Computed values

[r²SCAN+rVV10] TaCoCuAl (P4mm), Fe substituting for Co, 1 in 8: average DOS within approximately ±0.4 eV of the Fermi level = 0.589 states/eV per atom
[BLYP] trigonal GeSi₃C₃Sn (P3m1), neutral H in an interstitial position (Hᵢ), supercell size: 48 atoms (remark: doubtful: the cells may differ in a second way, such as a distortion that only some of them made, so their differences needn't come from the stated change): average DOS within approximately ±0.4 eV of the Fermi level = 0.114 states/eV per atom
[HSE06] PdNi2Se2 (C2/m), neutral Pd vacancy (site 1 of 3), 40-atom cell: average DOS within approximately ±0.4 eV of the Fermi level = 0.531 states/eV per atom
[PBEsol] tetragonal Ti₄N₃ (I4/mmm): average DOS within approximately ±0.4 eV of the Fermi level = 0.527 states/eV per atom
[r²SCAN+rVV10] TaNi14Ga (P4/mmm), Mn substituting for Ni (site 1 of 5), 1 in 28: average DOS within approximately ±0.4 eV of the Fermi level = 0.884 states/eV per atom, spin polarisation near the Fermi level = -58.10 %, cell spin magnetic moment = 15.64 Bohr magnetons, maximum local spin moment = 3.746 Bohr magnetons
[HSE06] Mn5FeGe3 (P63/mcm), neutral Fe vacancy, 36-atom cell: average DOS within approximately ±0.4 eV of the Fermi level = 0.385 states/eV per atom, spin polarisation near the Fermi level = -29.91 %, cell spin magnetic moment = 81.2 Bohr magnetons, maximum local spin moment = 3.865 Bohr magnetons
[HSE12s] NiAs-type IrSn (P6₃/mmc): average DOS within approximately ±0.4 eV of the Fermi level = 0.291 states/eV per atom
[PBEsol] triclinic Sr₃In₇Ga₄ (P1̄), neutral Sr antisite on the In site (SrIn) (5-fold site), supercell size: 28 atoms: average DOS within approximately ±0.4 eV of the Fermi level = 0.378 states/eV per atom